First-principles data

[DFT-LDA] Li4Rh4PbSi3 (space group I4mm): density of states within about 0.4 eV of the Fermi level = 0.237 states/eV per atom
[GGA-PBEsol] trigonal Sn₂GeC₉ (space group P3m1): density of states within about 0.4 eV of the Fermi level = 0.183 states/eV per atom
[BEEF-vdW] cubic Ru₄NiPt₃P₄ (space group P4̄3m) (remark: doubtful): density of states within about 0.4 eV of the Fermi level = 0.536 states/eV per atom
[DFT-LDA] monoclinic Sn₅Si₇ (space group Cm), under an applied pressure of 3 GPa: density of states within about 0.4 eV of the Fermi level = 0.142 states/eV per atom